{"formula": "substrate-free ZrO2 film with a thickness of 8 cation layers, cut parallel to the (101) plane of the polar Pca21 crystal", "case": "P along c, 1 × (2 N for 3 O) on each face per 37 Å² cell, face signs from the as-cut P direction", "xc": "HSE06 on r2SCAN+rVV10 geometries", "remark": "not checked against measurements; the film left that phase as it relaxed, and what it became depends on the search; the bare film is only metastable", "reaction energy per 3 O replaced by 2 N in the bare film, consuming NH3 and releasing H2O (negative if favorable) [eV]": 3.473}